First-principles data

r2SCAN+rVV10 predicts that monatomic H adsorbed on bare (100)-oriented silicon with p(2×2) dimer buckling (coverage of 0.85 nm⁻²) has a d_min(H_ads-Si_surf) of 1.49 Å.
rev-vdW-DF2 gives H/CoSi(100) (Co/Si termination, Si precoverage 12.8 nm⁻²) (1.56 nm² surface supercell) a d_min(H–Si), adsorbate H to surface Si of 1.50 Å.
rev-vdW-DF2 predicts that H adatom on Si-terminated PtSi(011) (b < a < c setting) has a d_min(H–Si), adsorbate H to surface Si of 1.49 Å.
rev-vdW-DF2 gives atomic H adsorbed on bare NiSi(010), in the setting Pnma, whose b is the shortest axis (coverage of 0.89 nm⁻²) (remark: may include a relaxation of the slab itself; the thin slab distorts; the surface is metastable, as it has a lower form) a d_min(H_ads-Si_surf) of 1.51 Å.
r2SCAN+rVV10 predicts that SiHMe3 adsorbed on bare Si0.5Ge0.5(100), with buckled dimers (p(2×2)) (molecularly adsorbed at 0.82 per nm²) (remark: one random arrangement of the alloy) has a d_min(H_ads-Si_surf) of 1.70 Å, a largest change in silicon-hydrogen bond length on adsorption of 0.087 Å and a largest change in silicon-carbon bond length on adsorption of -0.020 Å.
rev-vdW-DF2 predicts that atomic H adsorbed on Si-terminated C54-TiSi2(111) has a d_min(H–Si), adsorbate H to surface Si of 1.64 Å and a d_min(H–Ti), adsorbate H to surface Ti of 1.93 Å.